Calculated properties

We ran r2SCAN on Co₂₂Lu₆P (Fm3̄m) and found that its calculated E_gap is 0.00 eV. When Cs2NaCrP2 (Ibam) is calculated with r2SCAN+rVV10 (remark: the magnetic order is undecided), the net magnetic moment μ is 0.50 μ_B/atom. We ran PBE on ordered Rb₀.₅K₀.₅I₀.₅Br₀.₅ (Pmmn) and found that its E_form is -1.60 eV atom⁻¹. We ran the learned potential PET-MAD, at its own relaxed structure and not DFT's on ThNa₂Ge₂O₇ (P1̄) and found that its MLIP-relaxed volume is 15.23 Å³ per atom, its MLFF-predicted E_form after MLFF relaxation is -2.458 eV atom⁻¹ and its ΔE_MLIP vs. competing phases (all phases MLIP-relaxed) is 35 meV atom⁻¹.